Calculated properties

| Compound | Symmetry | System | Theory | Remark | Result |
|---|---|---|---|---|---|
| TiSi | No. 62 | W dissolved, element-rich limits at μ_i = μ_i(pure element) or where a vacancy formation energy reaches zero, other compounds neglected | PBEsol on r2SCAN geometries | the same calculation in r2SCAN missed its lab check | equilibrium E_a for Ti-vacancy-assisted diffusion from the ground-state site, Ti-rich 7.29 eV; activation energy for Ti-vacancy-mediated diffusion at equilibrium under Si-rich conditions, referenced to the most stable site 5.58 eV |
| TiC | No. 225 | K dissolved, element-rich limits at μ_i = μ_i(pure element) or where a vacancy formation energy reaches zero, other compounds neglected | RPBE on r2SCAN geometries | the same calculation in r2SCAN missed its lab check; this route is in doubt | equilibrium E_a for Ti-vacancy-assisted diffusion from the ground-state site, Ti-rich 4.64 eV; activation energy for Ti-vacancy-mediated diffusion at equilibrium under C-rich conditions, referenced to the most stable site 4.14 eV |